Crystal	Case	Theory	Remark	Core-level Cu 2p3/2 binding energy (from the Fermi level, calibrated to one measured line) [eV]	Core-level Cu 2p3/2 binding-energy shift (relative to the substrate's own line) [eV]
adsorbate-free Cu(100)	surface Cu atom (bonded to 8 Cu, and to Si and I of the adsorbate; 0.1 Å above the adsorbate-free surface's top heavy atom; one of 2 alike) beside reacted SiH2I2 (split into SiH2 (on Cu) and 2 × I (on Cu)), at a coverage of 0.99/nm²	PBEsol ΔSCF on r²SCAN+rVV10 geometries	its lab check passed, but had no case like this; other products may be lower	932.88	0.07